{"formula": "V2Sn3O8", "case": "two-dimensional crystal, both in-plane lattice constants changed by +3.6%", "xc": "r2SCAN+rVV10", "ionization potential [eV]": 5.93}